- AuGaTe2 (I4/mcm): LDA density of states within about 0.2 eV of the Fermi energy 0.581 states/eV per atom
- V6WFe (Amm2, no. 38): HSE06 density of states within about 0.2 eV of the Fermi energy 0.714 states/eV per atom
- WPd7 (I4/mmm): PBEsol density of states within about 0.2 eV of the Fermi energy 0.734 states/eV per atom
- SrPtSn3 (I4mm, no. 107), in the unit cell of SrPtGe3: LDA density of states within about 0.2 eV of the Fermi energy 0.274 states/eV per atom